Computed values

Task: estimate the transition-state theory on r2SCAN+rVV10 result for the reaction O-H* + ZrCl4 → O-ZrCl3* + HCl at a full inhibitor layer of (dimethylamino)trimethylsilane (bound by SiMe3(NMe2) + H* → SiC3H9* + C2H7N; 2.5 per nm²), less one molecule per cell, on a-HfO2 (6.7 OH/nm²) (A = 1.19 nm², P = 10 Pa) (remark: not checked against measurements; one patch of a glass that a learned potential made; with estimated vibrations).
Answer: log10 of the net rate per site in s⁻¹, ignoring competing reactions (150 °C) 2.7, log10 of the net rate per site in s⁻¹, ignoring competing reactions (250 °C) 4.1 and log10 of the net rate per site in s⁻¹, ignoring competing reactions (350 °C) 4.1